First-principles data

Formula & Case & Theory & Remark & ΔE vs. 0.875 BaTiO3 (perovskite) + 0.125 LaAlO3 (perovskite) [meV per formula unit] \\
\hline
BaTiO3 (perovskite, 8 f.u. cell, 1 La in place of Ba, 1 Al in place of Ti) & a single unstressed quasi-random cell & r2SCAN+rVV10 & not checked against measurements & 88.1 \\